Computed values

bond cleavage in HCOOH* to yield CHOH* and O* on Ir(211) with an acetylacetonate adlayer of 1.6 ligands nm⁻², 1.82 nm² cell, acac: acetylacetonate; rev-vdW-DF2 (remark: this method missed its lab check on clean surfaces' barriers; the layer has a lower arrangement that the search missed; counts from the reactant's rearranged layer; the top may be too high, as its layer is in a higher form than the reactant's; the search may have missed a lower arrangement of the layer; any barrier to entering the layer is left out); transition-state level on the energy profile, with the gas-phase reactant as zero: -0.29 eV
*MoO2Br2 → *MoOBr2 + *O on Mo(321) predosed with silicon to 5.4 atoms nm⁻², in-plane cell area 1.11 nm²; rev-vdW-DF2 (remark: this method missed its lab check on clean surfaces' barriers); transition-state level on the energy profile, with the gas-phase reactant as zero: -3.71 eV; ΔΔE_TS (covered − clean, each vs. gas phase): 2.55 eV
reaction Rh(EtCp)(cod)* → Rh(cyclo[C(CHCH3)CHCHCHCH])(cod)* + H* on Rh(211) precovered with 7.9 NH per nm², 1.78 nm² cell, cod: 1,5-cyclooctadiene; r2SCAN+rVV10//rev-vdW-DF2 (remark: the same calculation in rev-vdW-DF2 missed its lab check on clean surfaces' barriers; any barrier to entering the layer is left out; the slab's lower magnetic state isn't used); transition-state level on the energy profile, with the gas-phase reactant as zero: -0.48 eV
the reaction (CH3)2NNH2* → N(CH3)2* + NH2* on Ru(0001) precovered with 1.3 cod per nm², 1.59 nm² cell, cod: 1,5-cyclooctadiene; r2SCAN+rVV10//rev-vdW-DF2 (remark: the same calculation in rev-vdW-DF2 missed its lab check on clean surfaces' barriers; any barrier to entering the layer is left out); transition-state level on the energy profile, with the gas-phase reactant as zero: -1.25 eV